DFT results

With transition-state theory on HSE06-D3(BJ)//r²SCAN+rVV10, we obtain for the reaction MoO2Cl2 → MoO2Cl* + Cl* at a full inhibitor layer of (dimethylamino)trimethylsilane (bound by SiMe3(NMe2) + H* → SiC3H9* + C2H7N; 3.1 per nm²) on hydroxylated (-111) surface of monoclinic HfO2 with terminal and bridging OH coverages of 2.3 and 2.3 nm⁻², respectively (supercell area 1.31 nm², p_gas = 10 Pa) (remark: not checked against measurements; from a constrained structure, not a true saddle; in the adsorbed product the ligand only bridges to the surface; the product can fall back, so it assumes a further step that takes 1 s; the top may be a constrained point on the way into the layer; the top of the way in, as none of the reaction's own was located; with estimated vibrations) a log10 of the net turnover frequency in s⁻¹ at 250 °C, neglecting competing reactions of -7.9, a log10 of the net turnover frequency in s⁻¹ at 400 °C, neglecting competing reactions of -9.1 and a log10 of the net turnover frequency in s⁻¹ at 550 °C, neglecting competing reactions of -9.8. Calculations on the reaction HfCl4 → HfCl3* + Cl* at a full inhibitor layer of octylphosphonic acid (bound by OctPO3H2 → PC8H18O3* + ½ H2; 5.4 per nm²), less one molecule per cell, on clean (111) surface of copper (supercell area 1.48 nm², p_gas = 10 Pa) with transition-state theory on rev-vdW-DF2//r²SCAN+rVV10 (remark: not checked against measurements; from a constrained structure, not a true saddle; the inhibitors move aside, over an unknown barrier; the reference layer relaxed to a lower form; the top may be a constrained point on the way into the layer; with estimated vibrations) yield a log10 of the net turnover frequency in s⁻¹ at 150 °C, neglecting competing reactions of -17.3, a log10 of the net turnover frequency in s⁻¹ at 250 °C, neglecting competing reactions of -13.9 and a log10 of the net turnover frequency in s⁻¹ at 350 °C, neglecting competing reactions of -11.6. Calculations on the reaction TiBr4 → TiBr3* + Br* at a full inhibitor layer of aniline (bound by aniline → C6H6N* + ½ H2; 4.5 per nm²), less one molecule per cell, on bare TiN(100) (1.78 nm² cell, gas at 10 Pa) with transition-state theory on r²SCAN+rVV10 (remark: not checked against measurements; from a constrained structure, not a true saddle; the product can fall back, so it assumes a further step that takes 1 s; the top may be a constrained point on the way into the layer; with estimated vibrations) yield a log10 of the net turnover frequency in s⁻¹ at 250 °C, neglecting competing reactions of -3.8, a log10 of the net turnover frequency in s⁻¹ at 400 °C, neglecting competing reactions of -5.8 and a log10 of the net turnover frequency in s⁻¹ at 550 °C, neglecting competing reactions of -7.1. Calculations on the reaction Co(CO)2* + H2 → CoH(CO)2* + H* (with that H on an atom that held the fragment) on methylated amorphous SiO2 (a model of SiOCH), with 2.8 Si-CH3 and 1.4 OH per nm², carrying the product of O-H* + CoCp(CO)2 → O-Co(CO)2* + CpH (supercell area 1.45 nm², p_gas = 10 Pa) with transition-state theory on HSE06-D3(BJ)//r²SCAN+rVV10 (remark: not checked against measurements; a structure isn't fully relaxed; one patch of a glass that a learned potential made; the product can fall back, so it assumes a further step that takes 1 s; the slab may have a lower form; with estimated vibrations) yield a log10 of the net turnover frequency in s⁻¹ at 150 °C, neglecting competing reactions of -9.8, a log10 of the net turnover frequency in s⁻¹ at 250 °C, neglecting competing reactions of -10.0, a log10 of the net turnover frequency in s⁻¹ at 350 °C, neglecting competing reactions of -10.2 and a log10 of the net turnover frequency in s⁻¹ at 450 °C, neglecting competing reactions of -10.4. With transition-state theory on r²SCAN+rVV10, we obtain for the reaction HfCp(NMe2)3 → C11H22HfN3* + H* (by C-H scission; HfCp(NMe2)3 = (cyclopentadienyl)tris(dimethylamido)hafnium) at a full inhibitor layer of benzenethiol (bound by PhSH → C6H5S* + ½ H2; 1.9 per nm²), less one molecule per cell, on clean (0001) surface of ruthenium (supercell area 1.57 nm², p_gas = 10 Pa) (remark: not checked against measurements; an unconfirmed saddle; assumes that the H is carried off; the inhibitors move aside, over an unknown barrier; with estimated vibrations) a log10 of the net turnover frequency in s⁻¹ at 150 °C, neglecting competing reactions of 4.1, a log10 of the net turnover frequency in s⁻¹ at 250 °C, neglecting competing reactions of 4.1 and a log10 of the net turnover frequency in s⁻¹ at 350 °C, neglecting competing reactions of 4.0.